First-principles data

At the SOGGA level, tin lead sulfide (Sn3PbS8) (P422) (remark: doubtful: it includes the strain energy of another functional's geometry) shows an alloy formation enthalpy from the I4/mcm parent compounds PbS2 and SnS2 of 1.030 meV/atom.
At the SOGGA level, tin lead sulfide (SnPb3S8) (P422) (remark: doubtful: it includes the strain energy of another functional's geometry) shows an alloy formation enthalpy from the I4/mcm parent compounds PbS2 and SnS2 of 0.845 meV/atom.